Calculated properties

1. Sr2Rh4AgSn3 in P-4m2, neutral interstitial Ar (Ar(i)), 30-atom supercell, referenced to the pure elements: HSE06 (remark: doubtful: it includes the strain energy of another functional's geometry) energy of formation 4.90 eV
2. SrCa4Au2 in P21/m: v2-sregTM DOS within ~0.4 eV of E_F 0.829 states/eV per atom